Q: What does DFT-r2SCAN give for the Ag-F pair (Ag on Cu's site and F on Cu's site) in Cu (space group Fm-3m) (108-site supercell, 4.14 Å apart, on lattice sites 4.37 Å apart, sharing 2 host neighbours) (remark: this method missed its lab check on indium's pairs in Cu and Ag)?
A: The E_b (positive if bound) is 0.003 eV.